Pt₃V₅ [P-4m2, #115]; DFT (PBEsol); formation energy: -0.4 eV per atom